{"compound": "surface-hydroxylated m-ZrO2(-111) (4.5 OH_br/nm²)", "system": "surface Zr atom (bonded to 6 O, and to Cl of the adsorbate; 1.5 Å below the adsorbate-free surface's top heavy atom) beside reacted SOCl2 (split into OS (on O and Zr), HCl (with H from the slab, on Zr) and Cl (on Zr)), surface coverage 0.75 nm⁻²", "method": "PBEsol ΔSCF on r2SCAN+rVV10 geometries", "remark": "its lab check passed, but had no case like this; other products may be lower; less sure for a transition metal in a compound", "zirconium 3d5/2 core-electron binding energy shift (ΔCEBE) from the same level in the substrate [eV]": 0.15}